crystal & space group & case & functional & remark & result \\
\hline
InAlAsN & Pmm2 & - & PBE & doubtful: the k-mesh, or the interpolation on it, may be too coarse & density of states within about 0.2 eV of the Fermi level 0.273 states/eV per atom \\
orthorhombic CuNaHBr$_2$ & Pmmm, No. 47 & pressure: 5 GPa & RPBE & - & density of states within about 0.2 eV of the Fermi level 0.265 states/eV per atom \\
orthorhombic SnNi & Pnma, No. 62 & - & PBEsol & - & density of states within about 0.2 eV of the Fermi level 0.283 states/eV per atom \\
rhombohedral MoNaO$_2$ & R$\bar{3}$m, No. 166 & under biaxial strain of +1.5% in the (11$\bar{2}$0) plane & r²SCAN & - & density of states within about 0.2 eV of the Fermi level 0.261 states/eV per atom; mean Fermi velocity 6.413 10⁵ m/s \\
monoclinic CdNSe$_3$ & C2/m, No. 12 & using the ZnNSe$_3$ cell parameters & PBE+D3(BJ) & - & density of states within about 0.2 eV of the Fermi level 0.309 states/eV per atom \\
Pb2SnGe & P-4m2 & -3% uniaxial strain along [110], other dimensions held & r²SCAN & - & density of states within about 0.2 eV of the Fermi level 0.159 states/eV per atom; mean Fermi velocity 6.683 10⁵ m/s; energy relative to the unstrained cell 5.617 meV/atom; uniaxial stress, positive in tension -1.663 GPa \\
LiPbTiH6 & F-43m & +2% biaxial strain in the (001) plane & r²SCAN & - & density of states within about 0.2 eV of the Fermi level 0.331 states/eV per atom; spin polarisation near the Fermi level 75.14 %; largest spin moment on one atom 0.597 μB \\
FeNiB2 & Amm2 & +1% biaxial strain in the (001) plane, other dimensions held & PBEsol & - & density of states within about 0.2 eV of the Fermi level 0.455 states/eV per atom; mean Fermi velocity 3.024 10⁵ m/s; spin polarisation near the Fermi level 6.61 %; largest spin moment on one atom 1.003 μB; mean in-plane stress, positive in tension 6.289 GPa \\
tetragonal Cu$_2$Ag$_2$PCl & P4mm, No. 99 & - & r²SCAN & doubtful: it relaxed to a cell whose proportions differ from the given one's by over 8% & density of states within about 0.2 eV of the Fermi level 0.129 states/eV per atom \\
IrCuAl6 & P-6m2 & at 5 GPa & WC & - & density of states within about 0.2 eV of the Fermi level 0.319 states/eV per atom \\
orthorhombic Pd$_2$GeSi & Pmn2$_1$, No. 31 & [010] axis strained by +3%, remaining dimensions unchanged & PBE & - & density of states within about 0.2 eV of the Fermi level 0.261 states/eV per atom; energy relative to the unstrained cell 7.658 meV/atom; uniaxial stress, positive in tension 5.225 GPa \\
cubic AlGd$_3$C & Pm$\bar{3}$m, No. 221 & under biaxial strain of +1% in the (001) plane & LDA & - & density of states within about 0.2 eV of the Fermi level 0.522 states/eV per atom; spin polarisation near the Fermi level -19.31 %; largest spin moment on one atom 6.954 μB \\
orthorhombic TiZr$_2$HfN$_4$ & Imm2, No. 44 & under biaxial strain of +0.75% in the (001) plane & PBE & - & density of states within about 0.2 eV of the Fermi level 0.304 states/eV per atom; energy relative to the unstrained cell 2.102 meV/atom; mean in-plane stress, positive in tension 4.032 GPa \\
cubic NiPtSi & F$\bar{4}$3m, No. 216 & - & PBEsol & - & density of states within about 0.2 eV of the Fermi level 0.598 states/eV per atom; mean Fermi velocity 6.765 10⁵ m/s \\
hexagonal MoCrN$_2$ & P6$_3$/mmc, No. 194 & under biaxial strain of +1.2% in the (0001) plane & PBEsol & - & density of states within about 0.2 eV of the Fermi level 0.629 states/eV per atom; energy relative to the unstrained cell 5.355 meV/atom; mean in-plane stress, positive in tension 8.030 GPa \\
tetragonal TaTiBa$_2$O$_6$ & P4/mmm, No. 123 & under biaxial strain of -3% in the (001) plane & PBEsol & - & density of states within about 0.2 eV of the Fermi level 0.203 states/eV per atom; energy relative to the unstrained cell 33.10 meV/atom; mean in-plane stress, positive in tension -14.06 GPa \\
trigonal Al$_2$CaGe$_2$ & P$\bar{3}$m1, No. 164 & [0001] axis strained by +1.6%, remaining dimensions unchanged & PBE & - & density of states within about 0.2 eV of the Fermi level 0.103 states/eV per atom; energy relative to the unstrained cell 1.411 meV/atom; uniaxial stress, positive in tension 1.417 GPa \\
cubic TiYO$_3$ & Pm$\bar{3}$m, No. 221 & using the YAlO$_3$ cell parameters & LDA (VWN) & - & density of states within about 0.2 eV of the Fermi level 0.300 states/eV per atom \\
monoclinic TaNb$_2$TiC$_4$ & P2/m, No. 10 & under biaxial strain of +1.2% in the (100) plane & PBE & - & density of states within about 0.2 eV of the Fermi level 0.353 states/eV per atom; energy relative to the unstrained cell 5.338 meV/atom; mean in-plane stress, positive in tension 6.775 GPa \\
TiWRu2 & P4/mmm & +1.5% biaxial strain in the (001) plane & PBEsol & - & density of states within about 0.2 eV of the Fermi level 0.752 states/eV per atom; mean Fermi velocity 4.076 10⁵ m/s; energy relative to the unstrained cell 7.345 meV/atom; mean in-plane stress, positive in tension 6.060 GPa \\
tetragonal Mn$_2$CuScS$_4$ & P4/mmm, No. 123 & pressure: 2 GPa & PBE & - & density of states within about 0.2 eV of the Fermi level 0.488 states/eV per atom; spin polarisation near the Fermi level 31.69 %; largest spin moment on one atom 1.266 μB \\
rhombohedral GaZnPtLa & R3m, No. 160 & - & PBE & - & density of states within about 0.2 eV of the Fermi level 0.643 states/eV per atom; mean Fermi velocity 3.944 10⁵ m/s \\
rock-salt LuN & - & under biaxial strain of -0.8% in the (001) plane & LDA & - & density of states within about 0.2 eV of the Fermi level 0.054 states/eV per atom; energy relative to the unstrained cell 2.832 meV/atom; mean in-plane stress, positive in tension -4.098 GPa \\
trigonal ReVSTe$_3$ & P3m1, No. 156 & - & MS2 & - & density of states within about 0.2 eV of the Fermi level 0.935 states/eV per atom \\